Calculated properties

TaVP2O10 in Cm by PET-OMat-S (machine-learned potential) => incompressibility 58 GPa